Simulation summary

1. (CH3)2NNH2 adsorbed on Mo(110) precovered with 2.7 CH2CHCH2 per nm², 1.12 nm² cell: r2SCAN+rVV10//rev-vdW-DF2 (remark: the same calculation in rev-vdW-DF2 missed its lab check on clean surfaces) adsorption energy (negative if bound) -1.11 eV, change in adsorption energy from the clean surface (positive if weaker) 0.87 eV